DFT results

| Crystal | Space group | Functional | D(E) averaged from about 0.2 eV below to about 0.2 eV above EF [states/eV per atom] |
|---|---|---|---|
| Au3CuSn4 | P2/m, No. 10 | PW91 | 0.337 |